Computed values

We ran PBE0-D3(BJ)//ωB97X-D3(BJ) on the gas-phase dissociative electron attachment e⁻ + GaMe2(iBu) → GaMe(iBu)⁻ + CH3 (remark: not checked against measurements) and found that its thermochemical threshold energy at 0 K is 2.14 eV. We ran PBE0-D3(BJ)//ωB97X-D3(BJ) on the gas-phase dissociative ionization e⁻ + Mg(OEt) → Mg + OEt⁺ (rearranged) + 2 e⁻ (remark: not checked against measurements) and found that its thermochemical threshold energy at 0 K is 8.77 eV. When the gas-phase electron-impact dissociative ionization CH3CHFCH3 + e⁻ → CH3CHFCH2⁺ (rearranged) + H + 2e⁻ (parent molecule: 2-fluoropropane) is calculated with B2GP-PLYP-D3(BJ)//ωB97X-D3(BJ) (remark: this method's mean absolute error is over its lab check's limit), the thermochemical threshold energy at 0 K is 11.13 eV. We ran CCSD(T)//ωB97X-D3(BJ) on the gas-phase EI fragmentation pathway WF$_3$Cl + e⁻ → WF$_3$ + Cl⁺ + 2e⁻ (remark: not checked against measurements; a ground state's spin is unsure) and found that its thermochemical threshold energy at 0 K is 16.72 eV. We ran ωB97M-V//ωB97X-D3(BJ) on the gas-phase ion-pair formation e⁻ + i-C3F7OCH3 → CH3OCFCF3⁺ + CF3⁻ + e⁻ (parent molecule: heptafluoroisopropyl methyl ether) (remark: not checked against measurements) and found that its thermochemical threshold energy at 0 K is 9.39 eV. We ran PBE0-D3(BJ)//ωB97X-D3(BJ) on the gas-phase dissociative ionization e⁻ + SiCl(OEt) → SiCl + OEt⁺ (rearranged) + 2 e⁻ (remark: not checked against measurements) and found that its thermochemical threshold energy at 0 K is 10.95 eV. When the gas-phase dissociative ionization e⁻ + SbPhCl2 → SbPhCl⁺ + Cl + 2 e⁻ is calculated with ωB97M-V//ωB97X-D3(BJ) (remark: not checked against measurements), the thermochemical threshold energy at 0 K is 10.81 eV. When the gas-phase ion-pair formation e⁻ + Si(NMe2)(OH) → Si(NMe2)⁺ + OH⁻ + e⁻ is calculated with B2GP-PLYP-D3(BJ)//ωB97X-D3(BJ) (remark: not checked against measurements), the thermochemical threshold energy at 0 K is 9.71 eV. We ran CCSD(T)//ωB97X-D3(BJ) on dissociative electron attachment to gas-phase AlCl2(NH2) producing AlCl2⁻ and NH2 (remark: not checked against measurements) and found that its thermochemical threshold energy at 0 K is 2.26 eV. When the electron-impact fragmentation of WClBr$_2$ gas into the cation WClBr⁺ and the atomic anion Br⁻ is calculated with r²SCAN-D4//ωB97X-D3(BJ) (remark: not checked against measurements), the thermochemical threshold energy at 0 K is 8.41 eV. We ran PBE0-D3(BJ)//ωB97X-D3(BJ) on the gas-phase dissociative electron attachment e⁻ + NHEt → MeCH=NH + H⁻ (parent molecule: ethylaminyl radical) (remark: not checked against measurements) and found that its thermochemical threshold energy at 0 K is 0.63 eV. When the gas-phase ion-pair formation e⁻ + SeCl(OMe) → SeCl⁻ + OCH3⁺ (rearranged) + e⁻ is calculated with B2GP-PLYP-D3(BJ)//ωB97X-D3(BJ) (remark: not checked against measurements), the thermochemical threshold energy at 0 K is 7.12 eV.